DFT results

When the (100) surface of NbWSi4 (C2/m) (16.1 Å film) is calculated with rSCAN, the electron work function is 4.41 eV.